Computed values

| crystal | symmetry | case | method | remark | result |
|---|---|---|---|---|---|
| ZrNb3N4 | P-6m2 | neutral Zr-on-Nb antisite (site 1 of 2), 32-atom cell, from the pure elements | r2SCAN | - | energy of formation -1.08 eV |
| Fe6GaMn | P-6m2, #187 | neutral iron vacancy (site 2 of 2), 24-atom supercell, referenced to the pure elements | MACE-MPA-0 (machine-learned potential) | - | energy of formation 1.43 eV |
| MoNi2Si3 | R3m | - | r2SCAN | - | DOS near EF (about ±0.2 eV) 0.444 states/eV per atom |
| AlInS2 | Pmn21, #31 | - | PBEsol | - | E_form -0.69 eV per atom |
| GeMoRu | P-6m2, #187 | (11-20) surface plane, film 4.2 angstroms in thickness | HSE06 | - | vacuum work function 4.50 eV |
| LaZrPd2 | P4/mmm | (110) surface, 9.5 Å film | HSE06 | - | vacuum work function 3.01 eV |
| AgAs8La4Ni6Pd | I-42m, #121 | - | TM | - | calculated electronic band gap 0.00 eV |
| MgZn2O3 | Cc | (010) surface, 9.6 Å film | BEEF-vdW | doubtful: it includes the strain energy of another functional's geometry | surface energy per unit area 1.22 J m⁻² |
| Au2GaSr5 | Fmmm, #69 | neutral strontium vacancy (9-fold site), 32-atom supercell, referenced to the pure elements | HSE06 | doubtful: it includes the strain energy of another functional's geometry | energy of formation 1.34 eV |
| CuInLu | P-62m, #189 | (10-10) surface plane, film 12.6 angstroms in thickness | r2SCAN | doubtful | DOS near EF (about ±0.2 eV) 0.556 states/eV per atom |
| L12 Co3V | - | niobium-on-cobalt substitution, 4.17% Nb doping | BEEF-vdW | - | DOS near EF (about ±0.4 eV) 1.127 states/eV per atom |
| AlIrRhZn | F-43m, #216 | (110) surface plane, film 4.2 angstroms in thickness | PET-OMAD-S (machine-learned potential) | - | surface energy per unit area 2.13 J m⁻² |
| Ag2Au3In3 | P63/mcm, #193 | - | PBEsol | without LO-TO splitting | highest optical phonon frequency at Γ 180 cm-1 |
| ClCuSe2 | P21/c, #14 | free-standing 2D crystal, thickness of 2 layers | HISS+SOC | - | E_vac − E_CBM 4.87 eV |
| Ni4RhTa | F-43m, #216 | - | MACE-MPA-0 (machine-learned potential) | - | volume 12.4 Å3/atom |
| CaMg2S3 | Immm | (010) surface, 13.5 Å film | SCAN+rVV10 | doubtful: it includes the strain energy of another functional's geometry | surface energy per unit area 0.55 J m⁻² |
| HfMoSi4 | P4/mmm, #123 | neutral silicon vacancy (14-fold site), 24-atom host supercell | LAK | - | DOS near EF (about ±0.4 eV) 0.366 states/eV per atom |
| Hf2Pt3S7Se3 | Cm, #8 | - | rVV10 | doubtful | effective mass of electrons 0.58 m0 |
| AlCoHfRu | F-43m, #216 | (110) surface plane, film 4.3 angstroms in thickness | MACE-MPA-0 (machine-learned potential) | - | surface energy per unit area 1.96 J m⁻² |
| Ba3Sn2Zn2 | C2/m, #12 | cesium-on-barium substitution (8-fold site), 1 in every 12 substituted | PBEsol | - | substitution energy 1.35 eV |
| F8HfSn2 | - | gallium-on-tin substitution in a sheet, 1 in every 8 substituted | r2SCAN | doubtful | ionization potential (IP) 5.32 eV |
| Ce2U2B3C5 | Pmm2 | - | r2SCAN | - | mean bond length at the Ce site for 11-fold coordination 2.638 Å |
| Y4Ga3Al | Pmm2 | neutral Al-on-Y antisite (next to 2 Al and 5 Ga), 32-atom cell, from the pure elements | OFR2 | doubtful: it includes the strain energy of another functional's geometry | energy of formation 1.90 eV |
| GaNbO6Sr2 | I4/m, #87 | - | PBEsol | doubtful | effective mass of electrons 1.44 m0 |
| Bi2S3Sb4Te6 | Cm, #8 | free-standing 2D crystal, number of layers: 1 | r²SCAN+D3(BJ) | doubtful | E_vac − E_CBM 4.48 eV |
| AuSn3 | C2, #5 | neutral gold vacancy (site 2 of 3), 32-site supercell, μ_Sn at the Sn-rich limit | HSE06 | doubtful: it includes the strain energy of another functional's geometry | energy of formation 0.72 eV |
| CuNi3Sn2Sb | Cm | (010) surface, 4.0 Å film | PBEsol+DMFT | - | calculated electronic band gap 0.00 eV |
| MgHfZn2 | Fm-3m | - | optB88-vdW | - | DOS near EF (about ±0.4 eV) 0.338 states/eV per atom |
| HgSSn | P3m1, #156 | (11-20) surface plane, film 7.9 angstroms in thickness | LDA | - | ionization potential (IP) 5.20 eV |
| AgAu5 | P4/mmm, #123 | platinum-on-silver substitution, 1 in every 4 substituted | optPBE-vdW | - | substitution energy 0.13 eV |
| AuInNiSn | P3m1, #156 | neutral nickel vacancy (next to 2 Au and 6 Sn), 36-atom supercell, referenced to the pure elements | PBEsol | - | energy of formation 0.91 eV |
| GeO2 | Ima2, #46 | - | r2SCAN | - | lattice constant a 10.90 Å; b-axis lattice constant 8.323 Å; c-axis length 5.085 Å |